Simulation summary

[r²SCAN+rVV10 with HSE06 band edges] film of cubic In2O3 (100) on tetragonal Ca4Sb2O (001): VBO (film − the substrate) = -2.76 eV, CBO (film − the substrate) = -1.52 eV
[r²SCAN+rVV10 with HSE06 band edges] film of orthorhombic PtGeSe (010) on tetragonal PbTiO3 (210): VBO (film − the substrate) = 0.663 eV, CBO (film − the substrate) = -1.30 eV
[r²SCAN+rVV10 with HSE06 band edges] film of orthorhombic GeS (100) on orthorhombic Cs2P3 (111): VBO (film − the substrate) = -0.881 eV, CBO (film − the substrate) = -0.581 eV
[r²SCAN+rVV10 with HSE06 band edges] film of cubic CaS (100) on cubic Si (110), coincidence cell 4: VBO (film − the substrate) = -2.06 eV, CBO (film − the substrate) = 0.216 eV
[r²SCAN+rVV10 with HSE06 band edges] film of trigonal Hf2N2S (0001) on 4H SiC (0001)A: VBO (film − the substrate) = 0.611 eV, CBO (film − the substrate) = -0.781 eV
[r²SCAN+rVV10 with HSE06 band edges] film of orthorhombic Ta3N5 (110) on orthorhombic AlInN2 (010) [wurtzite (10-10)]: VBO (film − the substrate) = 0.466 eV, CBO (film − the substrate) = 0.186 eV
[r²SCAN+rVV10 with HSE06 band edges] film of hexagonal MoTe2 (0001) on monoclinic SrAl4O7 (100): VBO (film − the substrate) = 1.49 eV, CBO (film − the substrate) = -2.90 eV
[r²SCAN+rVV10 with HSE06 band edges] film of rhombohedral AlF3 (11-20) on cubic ZnTe (110): VBO (film − the substrate) = -6.99 eV, CBO (film − the substrate) = 1.72 eV